Simulation summary

V<sub>2</sub>W<sub>2</sub>Mo<sub>3</sub> [C2/m, no. 12] / MS-B86bl / near-Fermi-level density of states (DOS, window half-width ≈ 0.2 eV): 0.502 states/eV per atom